{"formula": "K₄Nd₃TbSe₈", "sg": "R-3m, No. 166", "xc": "r2SCAN+rVV10", "remark": "4f levels left out", "theoretical band gap [eV]": 2.14}
{"formula": "Ac₂BiNiO₆", "sg": "C2/m, No. 12", "xc": "r2SCAN+U", "shortest Ni–O bond length [angstrom]": 2.05, "shortest Bi–O bond length [angstrom]": 2.22, "shortest Ac–O bond length [angstrom]": 2.50}